DFT results

harmonic transition-state theory on optB88-vdW//rev-vdW-DF2 predicts that cyclo[CH₂CH₂CH₂CHCH]_ads → cyclo[CH₂CH₂CHCHCH]_ads + H_ads at the ruthenium (10-15) surface (remark: the same calculation in rev-vdW-DF2 missed its lab check on barriers) has a log10 of the forward rate constant in s⁻¹ (200 °C) of 12.1, a log10 of the forward rate constant in s⁻¹ (300 °C) of 12.4, a log10 of the forward rate constant in s⁻¹ (400 °C) of 12.5, a log10 of the backward rate constant in s⁻¹ (300 °C, per site at unit coverages) of 6.9 and a log10 of the reaction probability per collision from the gas (300 °C) of 0.0.

LAK with a full core hole on r²SCAN geometries gives an O atom (of a hydroxyl; neighbours Ga at 1.92 Å (which has 4 O), Zn at 1.96 Å (4 O), Zn at 2.39 Å (5 O); H at 0.974 Å; 0.97 Å from the defect) at interstitial H (charge +1; as a hydroxyl; nearest metals Zn at 2.3 Å, Ga at 2.4 Å, Zn at 2.8 Å, Zn at 2.9 Å and Zn at 3.1 Å) in reduced-density amorphous InGaZnO₄ (ρ = 5.53 g cm⁻³) (1 eV broadening, energy scale calibrated to ZnO's measured peak) (remark: such values missed their lab check; a learned potential made the glass) an onset of the O K-edge absorption (where the cross-section reaches 0.25 Mb) of 534.02 eV, a centroid of the O K-edge absorption (over 528 to 548 eV) of 539.44 eV, a peak energy of the O K-edge absorption (1st of 2 peaks) of 536.2 eV and a peak energy of the O K-edge absorption (2nd of 2 peaks) of 539.6 eV.

HSE06 ΔSCF on r²SCAN geometries predicts that Hf-site Mg adjacent to H at an interstitial site in hafnium zirconate (space group Pc) (polar orthorhombic phase, Hf and Zr in alternate (001) planes, charge -1, atom: Mg with 7 O at 2.06 to 2.43 Å, part of the defect) (remark: such values missed their lab check, which had only other elements; the frozen core may make Mg's shifts 10 to 20% too large) has a core-level Mg 2p binding-energy shift (relative to Mg on Hf's site at charge -2) of 0.21 eV.

r²SCAN+rVV10//rev-vdW-DF2 gives the dissociation step *Al(CH₃)₂Cl → *Al(CH₃)Cl + *CH₃ on the (111) facet of Al₃Sc terminated by both Al and Sc (remark: the same calculation in rev-vdW-DF2 missed its lab check) an activation barrier from the adsorbed reactant of 0.39 eV and an energy of the transition state relative to the gas-phase reactant of -1.11 eV.

PBE0-D3(BJ)//ωB97X-D3(BJ) gives gaseous In(SH) (name: (sulfanyl)indium) (remark: not checked against measurements) a vertical ionization energy of 8.45 eV, an adiabatic ionization energy of 8.45 eV, a vertical electron affinity of 0.44 eV, an adiabatic electron affinity of 0.52 eV and an anion vertical detachment energy of 0.53 eV.

RPBE//rev-vdW-DF2 gives the reaction 17 NiSi(s) + Ni(CH2CHCH2)Cp(g) → 9 Ni2Si(s) + 8 SiC(s) + 5 H2(g) (remark: this method missed its lab check, putting depositions too far uphill) an electronic reaction energy of -1.29 eV, a reaction free energy with each gas at 1 bar (200 °C) of -4.03 eV, a reaction free energy with each gas at 1 bar (300 °C) of -4.41 eV and a reaction free energy with each gas at 1 bar (400 °C) of -4.77 eV.

r²SCAN + Landauer transport predicts that Σ3 (112)[1-10] symmetric tilt grain boundary of CsCl-structured RuAl with C in interstitial sites (1.15 solute atoms per nm²) (remark: this method missed its lab check on pure metals' clean boundaries) has a specific resistance added to the clean boundary's of 0.065 fΩ m², a specific resistance of 0.720 fΩ m², a mean electron reflection probability of 49.5 % and a Landauer conductance per area of 0.6881 ×10¹⁵ S/m².

r²SCAN+rVV10 predicts that one H2 molecule in Ta₂O₅ in the amorphous state (at one cell's bottleneck, in a ring of 8 Ta and 8 O atoms, centred 1.5 Å from the nearest atom of the undisturbed glass, closest contact H to O 1.86 Å, at the transition state) (remark: a learned potential made the glass; bonds of the glass change; a lower path may be missing; the top is approximate, as no saddle converged) has a harmonic wavenumber of the guest with the glass held still (highest mode) of 3960 cm-1, a harmonic wavenumber of the guest with the glass held still (2nd highest mode) of 1310 cm-1, a harmonic wavenumber of the guest with the glass held still (3rd highest mode) of 970 cm-1, a harmonic wavenumber of the guest with the glass held still (4th highest mode) of 580 cm-1 and a harmonic wavenumber of the guest with the glass held still (5th highest mode) of 490 cm-1.